Simulation summary

1. wurtzite AlN [P63mc], oxygen–vacancy defect pair (ON–VN), charge state -1, Cs symmetry: PBEsol at r2SCAN's lattice mean O–Al distance (defect O to 2 Al neighbours) 1.828 angstrom